DFT (r2SCAN) gives Na2Mg3H8 (C2/m) a volume per atom of 12.2 Å3/atom.
DFT (r2SCAN) gives Sn3Zr2Sc4N3 (#15) a resistivity × MFP, worst axis of 38.2 ×10⁻¹⁶ Ω m².
r²SCAN+rVV10 gives MnAuTe4 (C2/m) a number of electrons in occupied 3d states per Mn atom of 5.4, a manganese 3d band centre (filled states only, Fermi level at zero) of -3.44 eV, a number of electrons in occupied 5d states per Au atom of 9.6, a gold 5d band centre (filled states only, Fermi level at zero) of -4.86 eV, a number of electrons in occupied 5s states per Te atom of 1.9 and a tellurium 5s band centre (filled states only, Fermi level at zero) of -11.55 eV.
DFT (r2SCAN) predicts that V4CrGa (C2/m) has a compression modulus of 123 GPa.